1. Ba2Au3Sn4Bi [P-4m2]: r2SCAN near-Fermi-level density of states (DOS, window half-width ≈ 0.4 eV) 0.355 states/eV per atom
2. Sr3Cu2Ge3 [Cmcm], (001)-oriented surface, 7.9 Å film: r²SCAN+rVV10 WF 3.7 eV
3. BaSnNb2O8 [C2/m]: HSE06 lattice parameter a 9.193 Å, unit cell dimension b 5.974 Å, c 7.727 Å, density 4.460 g/cm3, average nearest-neighbour interatomic distance 1.919 Å, conventional unit-cell parameter β 90.88 deg
4. MoRu3Al2 [Cmmm]: MACE-MPA-0 (machine-learned potential) G_Hill 120.7 GPa, E_Hill 313.2 GPa, Γ-point frequency of the computational cell's topmost phonon branch 315.7 cm^-1, ν_VRH 0.297, longitudinal sound velocity v_l (polycrystalline) 6.869 km s⁻¹, transverse sound velocity v_t of the polycrystalline aggregate 3.689 km s⁻¹
5. Ta3TiV6Cu2 [R3m]: PBEsol near-Fermi-level density of states (DOS, window half-width ≈ 0.4 eV) 1.147 states/eV per atom, enthalpy of mixing ΔH_mix from the R-3m end members Ti2V3Cu and Ta2V3Cu 1.986 meV atom⁻¹
6. Ti5NbAl6 [Immm], neutral O interstitial, 36-atom cell: HSE06 near-Fermi-level density of states (DOS, window half-width ≈ 0.4 eV) 0.504 states/eV per atom
7. TaW2Mo [F-43m], (110)-oriented surface, 4.5 Å film: HISS+SOC WF 4.7 eV
8. Sr4In3AuN4 [I4mm]: rMS-RPBEl (remark: doubtful: it includes the strain energy of another functional's geometry) enthalpy of mixing ΔH_mix from the P4/nmm end members SrInN and SrAuN -22.53 meV atom⁻¹
9. thortveitite (scandium disilicate) [C2/m], K on the Sc site, 1 in 6: r2SCAN total spin moment per cell 2 μB, largest atomic spin magnetic moment 0.272 μB
10. layered lithium niobite, Sn on the Nb site, 1 in 8: AM05 (remark: doubtful: the moment doesn't fit the electron count, so bands are partly filled on this k-mesh) total spin moment per cell 0.875 μB, largest atomic spin magnetic moment 0.129 μB
11. Pb3Sn2Se5 [R-3m], (11-20)-oriented surface, 4.3 Å film: HSE12 theoretical energy gap 2.1 eV
12. ordered Cd0.25Zn0.75S0.5Te0.5 [P3m1], (11-20)-oriented surface, 8.3 Å film: HSE06 average nearest-neighbour interatomic distance 2.439 Å, slab thickness between the outermost nuclei 7.019 Å, shortest interatomic contact 2.260 Å